First-principles data

We ran PBE on NbTi3O8 [C222] and found that its largest spin moment on one atom is 0.160 μB.
We ran PBE on MnS [Fm-3m] and found that its density of states within about 0.2 eV of the Fermi level is 0.531 states/eV per atom, its mean Fermi velocity is 5.424 10⁵ m/s, its spin polarisation near the Fermi level is -6.30 % and its largest spin moment on one atom is 4.062 μB. Measurements on MnS (α, Fm-3m) find an ordered moment of 5 μB (for Mn, low temperature, neutron diffraction).
We ran r2SCAN+rVV10 on BN [Fmm2] and found that its energy relative to the P-6m2 structure is 2.48 meV/atom.
When CsCl-type LiAu is calculated with PBEsol, the density is 11.51 g/cm³ and the lattice constant a is 3.087 Å.
When Hf2N2S [P63/mmc] is calculated with r²SCAN, the energy of formation is -2.00 eV/atom.
We ran r²SCAN on TiHfCN [I-4m2] and found that its density of states within about 0.2 eV of the Fermi level is 0.288 states/eV per atom.
We ran rSCAN on WC-type MoN [P-6m2] (+1.6% biaxial strain in the (0001) plane) and found that its density of states within about 0.2 eV of the Fermi level is 0.546 states/eV per atom, its mean Fermi velocity is 6.235 10⁵ m/s, its energy relative to the unstrained cell is 10.07 meV/atom and its mean in-plane stress, positive in tension is 10.19 GPa.
We ran HSE06+D3(BJ)-ATM on In2GaAlO6 [P-6m2] (-1.5% uniaxial strain along [11-20]) and found that its computed smallest direct gap is 4.144 eV.
When SnGeN2 [Ima2] (-0.75% biaxial strain in the (001) plane) is calculated with PET-OMAD-S (machine-learned potential), the energy relative to the unstrained cell is 1.165 meV/atom and the mean in-plane stress, positive in tension is -1.823 GPa.
We ran HSE03 on an atomically thin sheet of TiSnS2Se2 (on the lattice of HfSnS2Se2) and found that its computed band gap is 0.30 eV.
When In2AlAsSb2 [P3m1] (+1.6% biaxial strain in the (0001) plane) is calculated with PBE, the volume is 32.7 Å³/atom.
When an atomically thin sheet of WMoSe4 is calculated with HSE06@PBE, the electron affinity is 3.26 eV.
When CaMgTi2O6 [I-42m] is calculated with PBE (remark: doubtful), the mean electron mass is 1.16 m_e.
When Pb2TiTaO6 [P4/mmm] (+0.8% uniaxial strain along [110]) is calculated with PBEsol (remark: doubtful), the largest spin moment on one atom is 0.001 μB.
When defect chalcopyrite CdGa2Se4 [I-4] (-1.5% biaxial strain in the (001) plane) is calculated with PBE, the hole mass (harmonic mean over directions) is 0.299 m_e, the energy relative to the unstrained cell is 1.762 meV/atom and the mean in-plane stress, positive in tension is -0.631 GPa.
When WNbS3Se [P3m1] is calculated with GFN1-xTB (tight binding), the volume is 17.1 Å³/atom.
We ran GW (G0W0@PBE) on cinnabar HgTe [P3_121] and found that its computed band gap is 0.64 eV. When HgTe (zincblende, F-43m) is measured, the band gap is 0.0 eV (298 K, zero-gap, direct).
When K2Ag2SeTe [P4mm] (-1% biaxial strain in the (001) plane) is calculated with PBE, the computed band gap is 0.60 eV.
When ScAlN2 [P-3m1] (+1.5% biaxial strain in the (0001) plane) is calculated with PBEsol, the lowest optical phonon at the zone centre (negative if imaginary) is 121.8 cm⁻¹.
When HfTiS4 [P-4m2] (at 4 GPa) is calculated with PBE, the volume is 18.7 Å³/atom.
We ran WC on BaTiO3 [C222_1] (+1.5% uniaxial strain along [001]) and found that its mean electron mass is 0.87 m_e. Experiment gives unstrained BaTiO3 (P4mm) an electron mass of 6.5 m_e.
When Cu2TlSe2O10 [C2/m] is calculated with LDA, the volume is 13.3 Å³/atom.
We ran r²SCAN on HfZrSi2O8 [C222] (remark: doubtful) and found that its hole mass (harmonic mean over directions) is 4.153 m_e.
When SnGe7 [P3m1] is calculated with LAK, the volume is 25.9 Å³/atom.
When an atomically thin sheet of SnS2 (+1% biaxial strain in its plane) is calculated with TPSS, the hole mass (harmonic mean over directions) is 0.491 m_e, the energy relative to the unstrained cell is 1.568 meV/atom and the mean in-plane stress, positive in tension is 0.835 N/m.
We ran PBEsol on Mn2STe [P3m1] (on the lattice of Cd2STe) and found that its mean distance to the nearest neighbour is 2.564 Å and its mean distance from the Mn site to its 4 nearest neighbours is 2.669 Å.
When PbGeO3 [R32] is calculated with HSE06@PBE, the computed band gap is 2.03 eV. As measured, PbGeO3 (phase not stated) has an optical gap of 3.94 eV (powder, nanostructure, flower-like microstructures of nanorods 100-300 nm wide, optical absorption edge).
We ran LDA on Y2In2AlN5 [Imm2] (at 9 GPa) and found that its computed smallest direct gap is 1.598 eV.
We ran PBE on NbMoCo4 [F-43m] (-1.2% biaxial strain in the (001) plane) and found that its density of states within about 0.2 eV of the Fermi level is 1.761 states/eV per atom.
We ran PBE on NiSi2 [Fm-3m] (remark: without LO-TO splitting) and found that its top optical phonon is 312 cm-1.
We ran PBEsol on Cd2SSe [P3m1] (on the lattice of Hg2SSe) and found that its elastic constant C33 is 82.34 GPa, its elastic constant C44 is 14.33 GPa, its Poisson's ratio (Hill average) is 0.347, its longitudinal speed of sound in a polycrystal is 3.738 km/s, its transverse speed of sound in a polycrystal is 1.809 km/s and its elastic Debye temperature is 201.1 K.
When Cs4CdPb3Br12 [Im-3m] is calculated with PBEsol (remark: doubtful), the hole mass (harmonic mean over directions) is 0.295 m_e.